DFT results

magnesium boron nitride in P4/mmm, uniaxial strain ε = -1.2% along [001]
functional: DFT-HSE06
calculated band gap: 1.06 eV

NbRu3 in Pmm2, on the lattice of MoRu3
functional: OFR2
calculated band gap: 0.00 eV
experiment: unstrained NbRu3 (phase not stated): band gap 0 eV (a metal, no gap)